Formula; Space group; Case; Functional; Remark; Result
solid ZrF4; C2/c; etch reaction ZrF4(s) + HNMe2(g) → ZrF3(NMe2)(g) + HF(g); rev-vdW-DF2//r2SCAN+rVV10; only r2SCAN+rVV10 has a lab check's verdict; overall reaction energy per atom removed 2.97 eV
hexagonal niobium disilicide; -; (10-10) single crystal, transport along [-12-10], fully diffuse surface scattering (p = 0); r2SCAN + a Boltzmann size-effect model; "not checked against measurements; its bulk resistivity comes from a calculation that missed its lab check"; "thin-film resistivity at 295 K (5 nm thick) 55.0 μΩ cm; thin-film resistivity at 295 K (10 nm thick) 47.7 μΩ cm; thin-film resistivity at 295 K (20 nm thick) 43.6 μΩ cm"
an O vacancy near the interface of amorphous Al2O3 on amorphous SiO2; -; 1.2 Å into the amorphous Al2O3 from interface 1, at a site bonded to 3 Al; TASK; "one site in one model; a metastable level in HSE06; a nearby site is lower; a lower state of another sort isn't counted; includes a wider rearrangement of the stack; a lower structure may be missing; the same calculation in HSE06 missed its lab check"; transition level above valence band of amorphous Al2O3 (+2/+1) 4.13 eV
gallium(III) arsenide; F-43m, No. 216; antiphase domain boundary on (110), after in-plane rigid-body translation from the ideal structure, repeat period 30 Å; HSE06 on r2SCAN geometries; not checked against measurements; "theoretical band gap narrowing 0.347 eV; valence band edge relative to the perfect crystal's 0.309 eV; conduction band edge relative to the perfect crystal's -0.038 eV; theoretical band gap without the fault 1.353 eV"
SiOCH, modeled as methylated amorphous SiO2 with 2.8 Si-CH3 and 1.4 OH per nm²; -; "reaction [C2H3O2]* + Ru(cymene)(chd) → [C2H3O2]Ru(cymene)* + chd (Ru(cymene)(chd) = (1,3-cyclohexadiene)(p-cymene)ruthenium) at a full inhibitor layer of acetic acid (bound by AcOH + OH* → C2H3O2* + H2O; 0.7 per nm²), simulation cell cross-section 1.45 nm²"; rev-vdW-DF2//r2SCAN+rVV10; "not checked against measurements; from a constrained structure, not a true saddle; one patch of a glass that a learned potential made; the constraint may raise the top; the slab may have a lower form; the true top may be higher"; "transition-state energy (relative to the separated reactants) 2.45 eV; activation barrier (from the adsorbed state) 3.14 eV"
two-atom system of uncharged Ca and Te in free space; -; ΔE = E_pair − ΣE_atom, lowest electronic state identified; scalar-relativistic CCSD(T); not checked against measurements; "interaction energy (0.25 Å apart) 10685.3 eV; interaction energy (0.3 Å apart) 6979.8 eV; interaction energy (0.35 Å apart) 4709.2 eV; interaction energy (0.4 Å apart) 3311.1 eV; interaction energy (0.45 Å apart) 2411.7 eV; interaction energy (0.5 Å apart) 1810.0 eV"
Ni interstitial impurity inside a free-standing octahedral (1T) PtSe2 monolayer; -; -; rev-vdW-DF2; not checked against measurements; formation energy when neutral (from fcc Ni) 2.23 eV
clean Mo(110); -; ordered monolayer of the phosphonic acid C8H19O3P (R-PO(OH)2 → RPO3* + H2, R = octyl); r2SCAN+rVV10 on rev-vdW-DF2 geometries; this kind of calculation missed its lab check; packing density with the lowest energy per molecule (out of 3.58, 4.09 and 4.77) 3.58 molecules/nm²
P21/c HfO2 with 3.12% of the cations replaced by Ti; -; fully relaxed, single Hf31TiO64 SQS; r2SCAN+rVV10; -; "effective coordination number of Ti 5.9; mean bond length of Ti 2.018 Å; effective coordination number of Hf 6.7; mean bond length of Hf 2.125 Å; effective coordination number of O 3.4; mean bond length of O 2.122 Å"
Pt2Mo-type Ni2V; -; -; LAK; not checked against measurements; "Fermi surface area summed over both spins 43.9 Å⁻²; mean Fermi velocity 4.15 ×10⁵ m/s; density of states at the Fermi level 0.804 states/(eV atom)"
MnCl2(10-14); -; reaction Mn(PMe3)2* + 2 Cl* → Mn vacancy + MnCl2(PMe3)2(g) at a top Mn atom (originally bonded to 5 Cl), 1.58 nm² cell; rev-vdW-DF2//r2SCAN+rVV10; "not checked against measurements; a state may be metastable"; desorption energy of the etch product 2.04 eV
adsorbed CH2CHCHCO on Rh(111); -; -; RPBE//rev-vdW-DF2; the same calculation in rev-vdW-DF2 missed its lab check on binding energies; "harmonic free energy of adsorption at 10 Pa (200 °C) 0.06 eV; harmonic free energy of adsorption at 10 Pa (300 °C) 0.37 eV; harmonic free energy of adsorption at 10 Pa (400 °C) 0.68 eV"